Calculated properties

- barium lanthanum iron oxide Ba2LaFe3O9 (No. 164): r²SCAN+U m*_DOS (electrons) 1.1 m₀, effective density of states in the conduction band at room temperature 2.9e+19 per cm³, ΔE to next CB (same spin) 1.15 eV, effective mass of holes 2.5 m₀, density-of-states mass m_d* for holes 6.5 m₀, N_v at room temperature 4.2e+20 per cm³
- potassium calcium magnesium hydride K2CaMgH6 (No. 225): r2SCAN meta-GGA m*_DOS (electrons) 1.2 m₀, effective density of states in the conduction band at room temperature 3.3e+19 per cm³, ΔE to next CB 1.72 eV, effective mass of holes 8.1 m₀, density-of-states mass m_d* for holes 22 m₀, N_v at room temperature 2.6e+21 per cm³
- cesium nickel fluoride Cs4Ni3F10 (No. 64): r²SCAN+U m*_DOS (electrons) 16 m₀, effective density of states in the conduction band at room temperature 1.6e+21 per cm³, ΔE to next CB (same spin) 0.00 eV, effective mass of holes 38 m₀, density-of-states mass m_d* for holes 12 m₀, N_v at room temperature 1e+21 per cm³
- Cd2Ta2O7 (Fd-3m): r2SCAN meta-GGA m*_DOS (electrons) 0.35 m₀, effective density of states in the conduction band at room temperature 5.1e+18 per cm³, ΔE to next CB 1.54 eV, effective mass of holes 2.1 m₀, density-of-states mass m_d* for holes 14 m₀, N_v at room temperature 1.3e+21 per cm³
- Ra2MgPuO6 (Fm-3m): r2SCAN meta-GGA m*_DOS (electrons) 23 m₀, effective density of states in the conduction band at room temperature 2.8e+21 per cm³, ΔE to next CB (same spin) 0.00 eV, effective mass of holes 4.9 m₀, density-of-states mass m_d* for holes 4.9 m₀, N_v at room temperature 2.7e+20 per cm³
- C13H14O5 (No. 4): r²SCAN+rVV10 m*_DOS (electrons) 6.4 m₀, effective density of states in the conduction band at room temperature 4e+20 per cm³, ΔE to next CB 0.12 eV, effective mass of holes 11 m₀, density-of-states mass m_d* for holes 9.7 m₀, N_v at room temperature 7.6e+20 per cm³
- francium yttrium selenide FrYSe2 (No. 166): r²SCAN+rVV10 m*_DOS (electrons) 1.2 m₀, effective density of states in the conduction band at room temperature 3.1e+19 per cm³, ΔE to next CB 1.82 eV, effective mass of holes 0.84 m₀, density-of-states mass m_d* for holes 1.8 m₀, N_v at room temperature 5.8e+19 per cm³
- sodium lithium rhodium hydride Na2LiRhH4 (No. 63): r2SCAN meta-GGA m*_DOS (electrons) 0.81 m₀, effective density of states in the conduction band at room temperature 1.8e+19 per cm³, ΔE to next CB 0.17 eV, effective mass of holes 0.77 m₀, density-of-states mass m_d* for holes 8.3 m₀, N_v at room temperature 6.1e+20 per cm³
- potassium thallium lead bromide K3Tl3PbBr8 (No. 166): r²SCAN+rVV10 m*_DOS (electrons) 1.6 m₀, effective density of states in the conduction band at room temperature 5.2e+19 per cm³, ΔE to next CB 0.16 eV, effective mass of holes 1.6 m₀, density-of-states mass m_d* for holes 1.6 m₀, N_v at room temperature 5.3e+19 per cm³
- marcasite-type FeSe2 (No. 58): r2SCAN meta-GGA m*_DOS (electrons) 3.2 m₀, effective density of states in the conduction band at room temperature 1.4e+20 per cm³, ΔE to next CB 0.00 eV, effective mass of holes 0.86 m₀, density-of-states mass m_d* for holes 1.3 m₀, N_v at room temperature 3.8e+19 per cm³
- NdCoB5O10 (No. 14): r²SCAN+U m*_DOS (electrons) 25 m₀, effective density of states in the conduction band at room temperature 3.2e+21 per cm³, ΔE to next CB (same spin) 0.00 eV, energy offset to the CBM of the other spin channel 1.92 eV, effective mass of holes 30 m₀, density-of-states mass m_d* for holes 11 m₀
- cesium bismuth protactinium oxide Cs4BiPa3O12 (No. 229): r2SCAN meta-GGA m*_DOS (electrons) 0.56 m₀, effective density of states in the conduction band at room temperature 1e+19 per cm³, ΔE to next CB 2.02 eV, effective mass of holes 2.0 m₀, density-of-states mass m_d* for holes 5.3 m₀, N_v at room temperature 3.1e+20 per cm³
- potassium strontium niobium chloride K2SrNb6Cl18 (No. 148): r2SCAN meta-GGA m*_DOS (electrons) 17 m₀, effective density of states in the conduction band at room temperature 1.8e+21 per cm³, ΔE to next CB 0.00 eV, effective mass of holes 14 m₀, density-of-states mass m_d* for holes 6.2 m₀, N_v at room temperature 3.9e+20 per cm³
- Gd(SH)2Cl (No. 11): r²SCAN+rVV10 m*_DOS (electrons) 30 m₀, effective density of states in the conduction band at room temperature 4.2e+21 per cm³, ΔE to next CB (same spin) 0.00 eV, energy offset to the CBM of the other spin channel 0.09 eV, effective mass of holes 1.0 m₀, density-of-states mass m_d* for holes 0.97 m₀
- RaSrPo2 (R-3m): r²SCAN+rVV10 m*_DOS (electrons) 0.93 m₀, effective density of states in the conduction band at room temperature 2.3e+19 per cm³, ΔE to next CB 1.88 eV, effective mass of holes 0.65 m₀, density-of-states mass m_d* for holes 0.78 m₀, N_v at room temperature 1.7e+19 per cm³
- calcium magnesium telluride Ca3MgTe4 (No. 65): r²SCAN+rVV10 m*_DOS (electrons) 0.73 m₀, effective density of states in the conduction band at room temperature 1.6e+19 per cm³, ΔE to next CB 0.00 eV, effective mass of holes 0.65 m₀, density-of-states mass m_d* for holes 0.93 m₀, N_v at room temperature 2.3e+19 per cm³
- yttrium silver selenide YAgSe2 (No. 113): r2SCAN meta-GGA m*_DOS (electrons) 0.41 m₀, effective density of states in the conduction band at room temperature 6.5e+18 per cm³, ΔE to next CB 0.24 eV, effective mass of holes 0.59 m₀, density-of-states mass m_d* for holes 0.57 m₀, N_v at room temperature 1.1e+19 per cm³
- SrY2Te4 (P2/m): r²SCAN+rVV10 m*_DOS (electrons) 0.60 m₀, effective density of states in the conduction band at room temperature 1.2e+19 per cm³, ΔE to next CB 1.19 eV, effective mass of holes 0.49 m₀, density-of-states mass m_d* for holes 0.62 m₀, N_v at room temperature 1.2e+19 per cm³
- BaPtCl6 (R-3m): r²SCAN+rVV10 m*_DOS (electrons) 3.2 m₀, effective density of states in the conduction band at room temperature 1.4e+20 per cm³, ΔE to next CB 0.00 eV, effective mass of holes 2.7 m₀, density-of-states mass m_d* for holes 9.0 m₀, N_v at room temperature 6.8e+20 per cm³
- rubidium lithium selenide RbLiSe (No. 129): r²SCAN+rVV10 m*_DOS (electrons) 0.29 m₀, effective density of states in the conduction band at room temperature 3.9e+18 per cm³, ΔE to next CB 0.62 eV, effective mass of holes 1.4 m₀, density-of-states mass m_d* for holes 2.8 m₀, N_v at room temperature 1.2e+20 per cm³
- praseodymium vanadium oxide PrVO3 (No. 14): r²SCAN+U m*_DOS (electrons) 18 m₀, effective density of states in the conduction band at room temperature 1.9e+21 per cm³, ΔE to next CB (same spin) 0.00 eV, effective mass of holes 21 m₀, density-of-states mass m_d* for holes 20 m₀, N_v at room temperature 2.2e+21 per cm³
- K3PS4 (No. 62): r²SCAN+rVV10 m*_DOS (electrons) 3.0 m₀, effective density of states in the conduction band at room temperature 1.3e+20 per cm³, ΔE to next CB 0.00 eV, effective mass of holes 2.2 m₀, density-of-states mass m_d* for holes 1.9 m₀, N_v at room temperature 6.8e+19 per cm³
- rubidium lithium calcium bromide RbLiCaBr4 (No. 11): r²SCAN+rVV10 m*_DOS (electrons) 0.40 m₀, effective density of states in the conduction band at room temperature 6.4e+18 per cm³, ΔE to next CB 0.70 eV, effective mass of holes 1.6 m₀, density-of-states mass m_d* for holes 2.9 m₀, N_v at room temperature 1.2e+20 per cm³
- Sr2Cu(BO3)2 (No. 12): r2SCAN meta-GGA m*_DOS (electrons) 16 m₀, effective density of states in the conduction band at room temperature 1.6e+21 per cm³, ΔE to next CB (same spin) 2.89 eV, effective mass of holes 8.5 m₀, density-of-states mass m_d* for holes 14 m₀, N_v at room temperature 1.3e+21 per cm³